Calculated properties

We ran DFT-PBEsol on rhombohedral MoRuNiSi3 (R3m) and found that its atomic volume is 14.5 Å³ per atom.